Computed values

Formula & System & Theory & Remark & Result \\
\hline
OH-terminated α-cristobalite SiO$_{2}$(101), 4.9 single SiOH/nm² & reaction O-MoOCl3* + H2O → O-MoCl3(OH)2* (addition across a double bond; following O-H* + MoOCl4 → O-MoOCl3* + HCl; the grafted Mo is bonded to one O of the surface), 1.63 nm² cell & transition-state theory on ωB97M-V//r2SCAN+rVV10 & not checked against measurements; a higher saddle may lie on the way & log10 of the rate constant in s⁻¹ from the adsorbed state at 300 °C -4.7; log10 of the rate constant in s⁻¹ from the adsorbed state at 400 °C -2.2 \\
amorphous Al$_{2}$O$_{3}$ with 7.2 OH groups/nm² & surface O atom (bonded to H and 2 Al; donating an H bond to O; 2.5 Å below the adsorbate-free surface's top heavy atom) beside intact adsorbed TiI4, coverage 0.90 per nm² & PBEsol ΔSCF on r2SCAN+rVV10 geometries & its lab check passed, but had no case like this; one small patch, and a learned potential made the glass; the surface is metastable, as it has a lower form; partly dissociated, with a bond stretched by over 18%; a bond of the surface opens & O 1s core-level binding energy (CLBE, from the surface's pre-adsorption vacuum level, aligned to one measured peak) 537.70 eV; ΔE$_{B}$(O 1s) relative to the substrate line 1.66 eV \\
H out-diffusion at the Ni/Si-terminated NiSi(111) surface & axes b < a < c, the most weakly bound atom of an adsorbed layer of 10.4 H atoms/nm² (8 per cell), with the others left on the surface, from its most stable site 2.15 to 4.3 Å deep to that up to 2.15 Å deep & rev-vdW-DF2 & not checked against measurements & overall energy barrier without zero-point correction 0.35 eV; ZPE(TS) − ZPE(IS) 0.01 eV; attempt frequency ν$_{0}$ (T = 300 °C) 9e+12 s⁻¹ \\
β-Si$_{3}$N$_{4}$(0001) slab terminated by 6.0 NH$_{2}$ and 6.0 NH per square nanometer of surface & Hf atom (in Br3Hf; bonded to 3 Br, and to 4 N of the surface) of the adsorbed product of the step N-H* + HfBr4 → N-HfBr3* + HBr, coverage 0.67 per nm² & r2SCAN ΔSCF on r2SCAN+rVV10 geometries & its lab check passed, but had no case like this; its calibration, in a metal, may not carry over; the product may have lower forms; less sure, as electrons probably drifted into a level that the hole pulls down; less sure for a transition metal in a compound & Hf 4f7/2 core-level binding energy (CLBE, from the surface's pre-adsorption vacuum level, aligned to one measured peak) 20.27 eV \\
atomic O on the stepped Ir(211) surface & the most weakly bound atom of an adsorbed layer of 9.6 O atoms/nm² (7 per cell), with the others left on the surface, most stable site & rev-vdW-DF2 & - & frozen-host frequency of the lowest-lying of the three vibrational modes of the oxygen atom 218 1/cm; second lowest of the three O normal-mode frequencies in a rigid host 387 1/cm; frozen-host frequency of the hardest of the three vibrational modes of the oxygen atom 542 1/cm \\
wurtzite-type AlN with scandium substituted on 8.33% of the cation sites & (0001) film at -1% biaxial strain, one quasi-random Al44Sc4N48 cell, uniform polarization reversal through the layered hexagonal structure & r2SCAN+rVV10 & - & half of the polarisation reversal 2P_s along the c-axis 134.5 μC/cm²; mean displacement of the anion sublattice relative to the cation sublattice 1.196 Å; effective anion charge averaged over the switching path -2.95 e \\
gas-phase ion-pair formation e⁻ + AlH(SiMe3) → AlH⁻ + SiMe3⁺ + e⁻ & - & r2SCAN-D4//ωB97X-D3(BJ) & not checked against measurements & 0 K thermochemical threshold energy 7.55 eV \\
wurtzite-type ZnO with lithium substituted on 4.17% and indium on 4.17% of the cation sites & stress-free, one quasi-random Zn44Li2In2O48 cell & HSE & the same calculation in r2SCAN+rVV10 missed its lab check & basal-plane high-frequency permittivity ε$_{∞}$,11, 3 ∥ c 3.72; electronic contribution-only relative permittivity ε$_{∞}$,33, 3 ∥ c 3.78 \\
amorphous HfF4 & reaction Hf(CH3)2* + 2 F* → Hf vacancy + HfF2(CH3)2(g) at a top Hf atom (originally bonded to 6 F), 1.39 nm² cell & r2SCAN+rVV10 & not checked against measurements; one site of one small amorphous model & energy cost of releasing the etch product from the surface into the gas phase 2.86 eV \\
Ru(0001), with a quarter layer of O in hcp hollows (2×2) & Al atom (in C2H6Al; bonded to 2 C, and to O and 2 Ru of the surface) of reacted AlMe3 (split into C2H6Al (on O and Ru) and CH3 (on Ru)), coverage 0.99 per nm² & PBEsol ΔSCF on r2SCAN+rVV10 geometries & its lab check passed, but had no case like this; its calibration, in a metal, may not carry over; other products may be lower & E$_{B}$(Al 2p3/2) (E$_{F}$ = 0, calibrated to one experimental line) 72.82 eV \\
gas-phase reaction Ru(EtCp)(dmpd) → Ru(EtCp) + dmpd & dmpd: 2,4-dimethylpentadienyl & ωB97M(2)//PBE0-D3(BJ) & not checked against measurements; far from the other functionals & ΔH$_{rxn}$ at 298 K 561.3 kJ mol⁻¹ \\
aqueous conversion of [WO2(C6H5O7)(OH)]²⁻ (distorted octahedral, singlet, ligand bound by 1 alcohol O and 2 carboxyl O, protonated at carboxyl O) to [WO2(C6H5O7)(OH)(H2O)]²⁻ (octahedral, singlet, ligand bound by 1 alcohol O and 1 carboxyl O, protonated at carboxyl O) & balanced by liquid water; ligand, in any protonation state: citrate & PBE0-D3(BJ)/SMD//B3LYP-D4 with no outer waters & not checked against measurements & ΔG° at 25 °C 29.1 kJ mol⁻¹ \\
conversion of CH* + O* to OH* + C* on the Mo(111) slab & - & harmonic transition-state theory on rev-vdW-DF2 & this method missed its lab check on barriers & 200 °C forward rate constant per site at unit coverages, log10(k/s⁻¹) 4.6; 300 °C forward rate constant per site at unit coverages, log10(k/s⁻¹) 6.1; 400 °C forward rate constant per site at unit coverages, log10(k/s⁻¹) 7.1; log10 of the site-normalized backward rate constant in s⁻¹ at unit coverages, 300 °C 11.7 \\
amorphous In-Zn oxide (In:Zn = 1:5) & Zn atom (bonded to 4 O at 1.94 to 2.01 Å), defect-free, quenched sample 1 & r²SCAN & such values missed their lab check; a learned potential made the glass; the sign means little, as η is near 1 & ⁶⁷Zn NQCC (C_Q) 15.7 MHz; EFG asymmetry parameter η 0.94 \\
initially bare RuAl(110), after adsorbing 12.0 S per nm² & reaction H2S(g) → S(surface) + H2(g), 1.00 nm² cell & RPBE//r2SCAN+rVV10 & r2SCAN+rVV10 missed its lab check; a rebuilt layer, which a real surface needn't reach; r2SCAN+rVV10's magnetism here may be an artefact & mean energy change of the reaction on going from zero to this coverage -0.91 eV \\
a free-standing (011) film of 8 cation layers cut from polar orthorhombic (Pca21) ZrO2 & polar axis c, at -3% biaxial strain, with 1 × (OH⁻ added on the positive face and H⁺ added on the negative face) per 36 Å² cell & r2SCAN+rVV10 & not checked against measurements; it may have no barrier to the lower form; sensitive to the arrangement of H; only metastable & difference in vacuum energy level, positively poled face minus negatively poled face 1.02 eV \\